binary-encounter-Bethe (BEB) theory on G0W0 levels//ωB97X-D3(BJ) predicts that gaseous Al(CF3) (name: (trifluoromethyl)aluminium) (remark: this method missed its lab check) has a peak total electron-impact ionization cross section of 8.23 Å².

DFT (PBEsol) predicts that Pd diffusion along the [1-210] symmetric tilt boundary with a (10-11) boundary plane in hcp Ru (remark: the same calculation in r2SCAN missed its lab check) has a migration barrier of the pair of substitutional Pd and a vacancy on Ru sites (along [1-210]) of 2.10 eV and a migration barrier of the pair of substitutional Pd and a vacancy on Ru sites (along [10-1-2]) of 2.75 eV.

DFT (r2SCAN) gives an O atom (bonded to 2 In and 1 Ga at 1.90 to 2.19 Å) in amorphous In-Ga mixed oxide with a molar In-to-Ga ratio of 3:1 (defect-free quenched configuration #6) (remark: such values missed their lab check; a learned potential made the glass) a quadrupole coupling C_Q of ¹⁷O of 4.88 MHz and a field-gradient asymmetry η of 0.47.

PBE0-D3(BJ)/SMD//B3LYP-D4 gives Si-Br bond cleavage in Si(SiH3)3-Br (cluster model of halogen-etched Si) by aqueous OH⁻ (no added explicit water, 1 mol L⁻¹ etchant, direct reaction path bypassing any adduct) (remark: this method missed its lab check; no saddle was found, so a constrained structure stands in for it; with so few waters the separated reactants lie too high, so the etchant seems too reactive) a Gibbs energy of the transition state relative to the separated reactants (Si-O forms and Si-Br breaks, 25 °C) of 21.7 kJ/mol.

PBE0-D3(BJ)//ωB97X-D3(BJ) predicts that the gas-phase dissociation LaCl2(OEt) → LaCl2 + OEt (remark: not checked against measurements; a structure keeps a stray imaginary mode) has a bond dissociation energy at 0 K of 4.76 eV.

r²SCAN+rVV10 predicts that a surface Zr atom (bonded to 6 O, and to N of the adsorbate; 1.5 Å below the adsorbate-free surface's top heavy atom; one of 2 alike) beside the adsorbed product of the step O-H* + Ti(NMe2)4 → O-Ti(NMe2)3* + HNMe2 on hydroxylated monoclinic ZrO2(-111) surface (4.5 bridging OH/nm²) (adsorbate coverage of 0.75 per nm²) (remark: the product may have lower forms) has a shortest bond length Zr-O of 2.08 Å, a longest bond length Zr-O of 2.30 Å and a bond length Zr-N (to the adsorbate) of 2.40 Å.

RPBE//r²SCAN+rVV10 predicts that the ligand transfer F* + Sn(acac)2 → acac* + SnF(acac), which hands acac to a top Sc atom (originally bonded to 5 F) on fivefold-coordinated site on ScF3(100) (in-plane supercell area: 1.62 nm2) (remark: r2SCAN+rVV10 missed its lab check on barriers; a higher saddle may lie on the way; a lower path may exist; the saddle covers only a later part of the step) has an activation barrier (from the start of the path) of 0.52 eV and a transition-state energy (relative to the separated reactants) of 0.19 eV.

LAK with a full core hole on r²SCAN geometries gives an O atom (neighbours Ga at 1.87 Å (which has 4 O), Zn at 1.89 Å (4 O), In at 2.15 Å (6 O), In at 2.20 Å (6 O); 3.97 Å from the defect) at an O vacancy (charge 0; the missing O was bonded to 1 In and 2 Ga; nearest metals In at 1.3 Å, Ga at 1.8 Å, Ga at 2.4 Å, In at 3.3 Å and Zn at 3.5 Å) in amorphous 2:3:1 indium-gallium-zinc oxide (1 eV broadening, energies calibrated against the measured ZnO peak) (remark: not checked against measurements; a learned potential made the glass) a peak cross-section of the O K-edge absorption (1st of 2 peaks) of 0.96 Mb and a peak cross-section of the O K-edge absorption (2nd of 2 peaks) of 0.72 Mb.

DFT (LDA) predicts that Ruddlesden-Popper Sr5Ti4O13 with 1 Ti replaced by Sn per 2 formula units (stress-free, space group C2, the ideal Ruddlesden-Popper cell's axes a ≤ b) (remark: the same calculation in PBEsol on the r2SCAN+rVV10 structure missed its lab check; its symmetry isn't settled) has an optical permittivity along a of 5.56, an optical permittivity along b of 5.56 and an optical permittivity along c of 5.41.

PBEsol ΔSCF on r²SCAN+rVV10 geometries predicts that an F atom (bonded to H, and to Hf of the surface; donating an H bond to O) of intact adsorbed HF on hydroxylated monoclinic HfO2(001), with 7.6 bridging OH per nm² (coverage 0.95 per nm²) (remark: not checked against measurements; at best metastable, as a reacted form is lower) has a core-level F 1s binding-energy shift (relative to F bonded to H in gaseous HF) of -3.12 eV.

DFT (r2SCAN) gives an O atom (bonded to 1 Ga and 3 Zn; 3.02 Å from the defect) at an O vacancy (charge 0; the missing O was bonded to 1 Ga and 2 Zn; nearest metals Zn at 1.3 Å, Ga at 1.6 Å, Zn at 1.7 Å, Zn at 3.4 Å and Ga at 3.5 Å) in amorphous Ga-Zn mixed oxide with a molar Ga-to-Zn ratio of 1:2 (remark: such values missed their lab check; a learned potential made the glass) a quadrupole coupling C_Q of ¹⁷O of 2.89 MHz and a field-gradient asymmetry η of 0.52.

PBE0-D3(BJ)/SMD//B3LYP-D4 predicts that the process CH3C(O)OOH + Si(OH)(GeH3)2(SiH3) → CH3COOH + Si(OH)(GeH3)(SiH3)(OGeH3) in the aqueous phase (purely implicit solvation in pure water, undissociated molecules at 1 M) (remark: checked against only a few measurements) has a Gibbs energy of reaction at 25 °C of -423.3 kJ/mol.